Calculations on trigonal magnesium zinc telluride MgZn2Te3 (11-20) (P3m1) (film 6.7 angstroms in thickness) with vdW-DF-cx (remark: doubtful: it includes the strain energy of another functional's geometry) yield a specific surface energy of 0.47 J m⁻².
With DFT (PBE), we obtain for a neutral Lu monovacancy (VLu) in cubic Lu-Ni-Sn compound LuNi4Sn (F-43m) (relative to the pure elements, supercell of 24 atoms) (remark: doubtful) an E_f of 2.37 eV.
With HSE06@PBE, we obtain for monoclinic ordered Ge0.8Si0.2 (100) (C2/m) (5.7 Å layer with hydrogen surface passivation) an ionization energy of 5.40 eV.
Calculations on trigonal Co-Pd compound Co2Pd (11-20) (P-3m1) (film 6.6 angstroms in thickness) with RPBE yield a total magnetic moment per atom of 1.35 μB/atom.
With MACE-MPA-0 (machine-learned potential), we obtain for tetragonal Ba2WTeO8 (I-4) a transverse sound velocity v_t of the polycrystalline aggregate of 2.095 km s⁻¹ and a Debye temperature derived from elastic moduli of 267.6 K.
With DFT (PBE), we obtain for Hf4Nb2CN5 (P-3m1) a mean density of states in a window of roughly ±0.4 eV centred on E_F of 0.242 states/eV per atom.
With DFT (PBEsol), we obtain for tetragonal Pt-Ni-Al compound PtNi3Al4 (110) (P4/mmm) (film 6.1 angstroms in thickness) a mean density of states in a window of roughly ±0.2 eV centred on E_F of 0.465 states/eV per atom.
With MACE-MPA-0 (machine-learned potential), we obtain for a Si atom occupying an Al lattice site (SiAl) (site 4 of 4) in orthorhombic Ti-Ta-Al compound TiTaAl4 (Amm2) (site fraction 1/24) a substitution energy E_sub of 0.02 eV.
With PET-MAD-S 1.6 (machine-learned potential), we obtain for monoclinic La4N3H2F (P2/m) a bulk elastic modulus of 78 GPa.
Calculations on a neutral Hf vacancy (4-fold site) in Hf2ZrTiO8 (I-4) (24-atom cell) with DFT (PBE) (remark: doubtful) yield a total spin moment per cell of 4 Bohr magnetons and a highest spin magnetic moment among all atomic sites of 0.449 Bohr magnetons.
With PBE+D3(BJ), we obtain for a neutral H interstitial (H_{i}) in nevskite (bismuth monoselenide) (P-3m1) (in the bismuth-rich limit, using a cell of 36 atoms) an E_f of 1.02 eV.
Calculations on rhombohedral ordered LiTa0.5Nb0.5O3 (R3) with DFT (PBEsol) yield an average high-frequency dielectric constant of 5.381, an orientationally averaged refractive index in the long-wavelength limit of 2.320 and an optical anisotropy Δn (n_e − n_o) of 0.004.